Simulation summary

formula	system	functional	remark	result
chlorine–oxygen-vacancy complex in the vicinity of the Si(001)–Si4O5N2 interface	d_int = 0.3 Å (in a-Si4O5N2, from interface #1)	DFT (r2SCAN)	one site in one model; its depth differs with its charge; the same calculation in HSE06 missed its lab check	transition level above valence band of Si (+1/0) 0.12 eV
H interstitial near the SiO2–Si(001) interface	z = 2.7 Å into a-SiO2 (z = 0 at interface 1), nearest bonded atoms 1 O at q = +1 and 1 Si at q = -1	DFT (r2SCAN)	one site in one model; one charge is only metastable; its depth differs with its charge; the same calculation in HSE06 missed its lab check	transition level above valence band of Si (+1/0) 1.07 eV
O_i near the interfaces of HfO2 with a SiO2 interlayer on Si(001)	2.7 Å into the amorphous SiO2 from interface 2, the first interface of SiO2 with HfO2, bonded to 2 Si at charge -1, bonded to 2 Si at charge -2	DFT (r2SCAN)	one site in one model; its rebonding leaves an atom further out short of a bond; not converged with the cell's size; the same calculation in HSE06 missed its lab check	transition level above valence band of Si (-1/-2) 0.67 eV
an O vacancy with added H near the interface of Hf0.5Zr0.5O2/SiO2 on Si(001)	0.1 Å into the amorphous Hf0.5Zr0.5O2 from interface 2, the first interface of SiO2 with Hf0.5Zr0.5O2	TASK	one site in one model; one charge is only metastable; the passivant doesn't stay bonded at the defect; includes a wider rearrangement of the stack; its depth differs with its charge; the same calculation in HSE06 missed its lab check	transition level above valence band of Si (+1/0) 1.21 eV; transition level above valence band of Si (+1/-1) 1.05 eV
Al2O3/Si(001) interface with a nearby oxygen vacancy	interface 2 between the lower (001) face of Si and amorphous Al2O3, 5.3 Å into the Al2O3, 3 Al nearest neighbours	TASK	one site in one model; a metastable level in HSE06; the same calculation in HSE06 missed its lab check	transition level above valence band of Si (+1/0) 0.02 eV
near-interface Si vacancy in Si3N4/Si(001)	d = 9.3 Å into Si from interface 1, 4 bonded Si neighbours	DFT (r2SCAN)	one site in one model; one charge is only metastable; the defect moves or rebonds away from this site; the carrier is trapped on other atoms nearby; the same calculation in HSE06 missed its lab check	transition level above valence band of Si (-1/-2) 0.79 eV
interstitial H near the interface of ZrO2/SiO2 on Si(001)	1.0 Å into the amorphous ZrO2 from interface 3, the second interface of SiO2 with ZrO2, bonded to 1 O at charge +1, bonded to 2 Zr at charge -1	DFT (r2SCAN)	one site in one model; one charge is only metastable; the H stays a proton, with its electrons on the stack's own atoms; the same calculation in HSE06 missed its lab check	transition level above valence band of Si (+1/0) 1.58 eV
Si2N2O/Si(001)	Si dangling bond (backed by three Si, a centre of the Pb family) with N in place of the Si near the interface, d_int = 0.9 Å (in Si, from interface #1)	HISS	one site in one model; the same calculation in HSE06 missed its lab check	transition level above valence band of Si (0/-1) 0.78 eV